Simulation summary

PBEsol predicts that a substitutional Li impurity at the Al site (Li<sub>Al</sub>) in fluorite-type Al<sub>2</sub>Au (1 out of 32) (remark: doubtful) has a density of states within about 0.4 eV of the Fermi level of 0.348 states/eV per atom. r2SCAN+SOC gives a neutral vacancy on the Ta sublattice (site 3 of 3) in As3MoPTa3 (Cm, monoclinic) (24 atoms/cell) a density of states within about 0.4 eV of the Fermi level of 0.337 states/eV per atom. r2SCAN gives Pt<sub>4</sub>Si<sub>3</sub>Sr<sub>2</sub> (C2) a density of states within about 0.4 eV of the Fermi level of 0.516 states/eV per atom. r2SCAN+rVV10 gives Ni<sub>9</sub>Ti<sub>2</sub>Zr (C2/m) a density of states within about 0.4 eV of the Fermi level of 0.301 states/eV per atom. r2SCAN predicts that a substitutional Al impurity at the Co site (Al<sub>Co</sub>) in Co<sub>2</sub>La<sub>5</sub>Te (Fmmm) (1 out of 8) has a density of states within about 0.4 eV of the Fermi level of 0.948 states/eV per atom. HSE06 gives C<sub>4</sub>GaTi<sub>8</sub> (I4/m) a density of states within about 0.4 eV of the Fermi level of 0.393 states/eV per atom. PBEsol predicts that Cu<sub>5</sub>Pt<sub>2</sub>Rh (I4/mmm) has a density of states within about 0.4 eV of the Fermi level of 0.825 states/eV per atom. HSE06 gives a neutral Ge antisite on the Ir site (Ge<sub>Ir</sub>) in Ca<sub>3</sub>Ge<sub>4</sub>Ir<sub>4</sub> (I-43m) (33 atoms per supercell) a density of states within about 0.4 eV of the Fermi level of 0.205 states/eV per atom. r2SCAN gives a neutral B interstitial (B<sub>i</sub>) in PtS<sub>4</sub>Se<sub>3</sub>Y<sub>8</sub> (R-3m) (32 atoms per supercell) a density of states within about 0.4 eV of the Fermi level of 0.422 states/eV per atom. r2SCAN predicts that GaY4AsS2 (P2/m, #10) has a density of states within about 0.4 eV of the Fermi level of 0.283 states/eV per atom. OFR2 gives WMoSi2 (P4mm) a density of states within about 0.4 eV of the Fermi level of 0.330 states/eV per atom. r2SCAN gives W3Si4 (I4/mmm) a density of states within about 0.4 eV of the Fermi level of 0.199 states/eV per atom. r2SCAN+D3(BJ) gives LaMg<sub>6</sub>Sc (P4/mmm) a density of states within about 0.4 eV of the Fermi level of 0.497 states/eV per atom. HSE06 gives Ga substituting for Si in Ba2Pt5Si (I4mm) (1 in 4) a density of states within about 0.4 eV of the Fermi level of 0.298 states/eV per atom. HSE12s predicts that a substitutional Nb impurity at the W site (Nb<sub>W</sub>) in Rh<sub>9</sub>Sc<sub>2</sub>W (P4/mmm) (1 out of 4) has a density of states within about 0.4 eV of the Fermi level of 0.561 states/eV per atom. PBEsol predicts that a substitutional Ba impurity at the Sr site (Ba<sub>Sr</sub>) in B<sub>2</sub>Rh<sub>2</sub>Sr (Fddd) (1 out of 8) has a density of states within about 0.4 eV of the Fermi level of 0.245 states/eV per atom. r2SCAN gives a substitutional Na impurity at the Ge site (Na<sub>Ge</sub>) in full-Heusler Co<sub>2</sub>GeMn (25% Na doping) a density of states within about 0.4 eV of the Fermi level of 0.620 states/eV per atom, a spin polarisation near the Fermi level of 12.41 %, a net spin moment of the cell of 17.89 μB and a largest spin moment on one atom of 3.322 μB. vdW-DF3-opt1 predicts that NbPd<sub>2</sub> (Immm) has a density of states within about 0.4 eV of the Fermi level of 0.646 states/eV per atom. BEEF-vdW predicts that a substitutional Au impurity at the Ir site (Au<sub>Ir</sub>) in Ir<sub>2</sub>NbTiY (I-4m2) (1 out of 10) has a density of states within about 0.4 eV of the Fermi level of 0.726 states/eV per atom. HSE06 gives a substitutional Pb impurity at the Sn site (Pb<sub>Sn</sub>) in SnTi<sub>3</sub> (Pm-3m) (1 out of 8) a density of states within about 0.4 eV of the Fermi level of 0.905 states/eV per atom. r2SCAN+rVV10 gives a substitutional Mn impurity at the In site (Mn<sub>In</sub>) in CsCl-type InPd (1 out of 16) a density of states within about 0.4 eV of the Fermi level of 0.319 states/eV per atom, a spin polarisation near the Fermi level of -3.38 %, a net spin moment of the cell of 4.748 μB and a largest spin moment on one atom of 4.410 μB. PBEsol gives La substituting for In in In (Im-3m) (1 in 32) (remark: doubtful) a density of states within about 0.4 eV of the Fermi level of 0.528 states/eV per atom. HSE03 predicts that Cr<sub>2</sub>TaW (P4/mmm) has a density of states within about 0.4 eV of the Fermi level of 0.553 states/eV per atom. r2SCAN+rVV10 predicts that GeSiV (P3<sub>1</sub>12) has a density of states within about 0.4 eV of the Fermi level of 0.463 states/eV per atom.